Calculated properties

one Cu atom coadsorbed with 0.25 monolayer of Cl on Ir(111)
functional: r²SCAN+rVV10
remark: this method missed its lab check on metal adatoms; the adatom is metastable, as it's lower once it enters or rearranges the surface; the slab's magnetism may be an artefact; the added element's arrangement is assumed
Eb of the adatom relative to the free atom (negative = bound): -4.238 eV